Calculated properties

At the HSE06 hybrid DFT level, Sc on Hf's site next to a vacancy of O in HfO2 (Pca21) (in its lowest form at each charge) (remark: not checked against measurements) shows a (0/+1) defect level above the top of the valence band of 4.09 eV, a linear pressure coefficient of ε(+1/0) − E_VBM of -7 meV/GPa and a pressure dependence of the (+1/0) level depth below E_C, d(E_C − E_T)/dP of 15 meV/GPa.
At the r2SCAN meta-GGA level, F at the Σ13 (510) symmetric tilt grain boundary about [001] in bcc W (one solute per 0.77 nm² of GB, occupying the W site that is most compressed) (remark: this method missed its lab check; the solute relaxes over 1 Å off that site) shows a segregation energy ΔE_seg from a bulk W substitutional site (negative if bound) of -1.60 eV.
At the rev-vdW-DF2 level, the band of the Si-Si stretch of Si bonded to three Cl and Si (mixed with the symmetric Si-Cl stretch of Cl bonded to Si; one mode per cell) at the reacting site after the step O-SiMe3* + Si2Cl6 → O-Si(SiCl3)Cl2* + SiMe3Cl (earlier: SiMe3(NMe2) binds at O-H and loses NMe2 as HNMe2; SiCl3 = trichlorosilyl) on OH-terminated α-cristobalite SiO2(101) with 4.9 single Si-OH groups per nm² (simulation cell of 1.6 nm²) (remark: not checked against measurements; the product may have lower forms) shows an infrared band strength per cell for out-of-plane polarisation of 6.7 km/mol.
At the r2SCAN+rVV10//rev-vdW-DF2 level, the reaction Zr(N(CH3)2)3Cp(g) + 5/2 [AlCl3]2(g) + 15/2 H2(g) → ZrAl3(s) + 2 AlHCl2(g) + 3 CH3NCH2(g) + 5/2 C2H4(g) + 11 HCl(g) (remark: this method missed its lab check, putting depositions too far uphill) shows an E_elec(products) − E_elec(reactants) of 20.30 eV, a ΔG at 200 °C with each gas at 1 bar of 14.06 eV, a ΔG at 300 °C with each gas at 1 bar of 12.82 eV and a ΔG at 400 °C with each gas at 1 bar of 11.60 eV.
At the HSE06 on r2SCAN geometries level, a Ga atom (bonded to 4 O; 2.86 Å from the defect) at an O vacancy (charge 0; the missing O was bonded to 1 In and 2 Ga; nearest metals Ga at 1.4 Å, In at 2.0 Å, Ga at 2.7 Å, Ga at 2.9 Å and Ga at 3.3 Å) in amorphous indium gallium oxide with an atomic In:Ga ratio of 1:5 (remark: such values missed their lab check; a learned potential made the glass) shows a ⁷¹Ga QCC (C_Q) of 26.9 MHz.
At the LAK with a full core hole on r2SCAN geometries level, an O atom (neighbours Zn at 1.87 Å (which has 4 O), Ga at 1.87 Å (3 O), Zn at 1.91 Å (4 O); 2.42 Å from the defect) at an O vacancy (charge 0; the missing O was bonded to 1 Ga and 3 Zn; nearest metals Ga at 1.5 Å, Zn at 1.6 Å, Zn at 2.7 Å, Zn at 2.8 Å and Zn at 3.1 Å) in amorphous gallium zinc oxide with an atomic Ga:Zn ratio of 1:5 (1 eV smearing, energy calibration from the experimental ZnO peak position) (remark: such values missed their lab check; a learned potential made the glass) shows an O K-edge absorption threshold (taken at a cross-section of 0.25 Mb) of 531.80 eV, an O K-edge XAS centroid (528–548 eV) of 538.88 eV, an O K-edge XANES peak energy (peak 1 of 2) of 536.2 eV and a position of the 2nd of 2 oxygen K-edge absorption peaks of 545.6 eV.
At the TASK on r2SCAN+rVV10 geometries level, a shorted capacitor of wurtzite Al0.86Sc0.14N (0001) between N-ended NbN(111) electrodes (8 cation planes thick, ordered alloy with zigzag chains of the rarer cation, rock-salt NbN strained to fit the film, single domain) (remark: the same calculation in r2SCAN+rVV10 missed its lab check; an electrode reconstructed; an interface reacted; includes any change in the interface's bonding) shows an n-type SBH difference between polarization states (away from minus toward the electrode) of 0.57 eV.
At the ωB97M-V//ωB97X-D3(BJ) level, the gas-phase ligand exchange SiBr4 + Al(N(CH3)2)3 → SiBr3N(CH3)2 + Al(N(CH3)2)2Br shows an Eckart tunneling correction factor for the highest transition state at 100 °C of 1, an Eckart tunneling correction factor for the highest transition state at 200 °C of 1, an Eckart tunneling correction factor for the highest transition state at 300 °C of 1 and an Eckart tunneling correction factor for the highest transition state at 400 °C of 1.